Vanadium substituting for Hf in baddeleyite-type HfO₂ (charge 0, spin 1/2, about C1 symmetry, nucleus: O with 1 V at 1.95 Å and 2 Hf at 2.05 to 2.06 Å, 1.95 Å from the atom with the most spin) was studied in PBEsol on HSE06 geometries, where its isotropic ¹⁷O hyperfine coupling a equals 2.64 MHz, its axial ¹⁷O hyperfine coupling b (A∥ = a + 2b) equals -3.14 MHz, its quadrupole coupling eQVzz/h of ¹⁷O equals -2.23 MHz and its net spin on the atom (in its Voronoi cell) equals 0.005 electrons.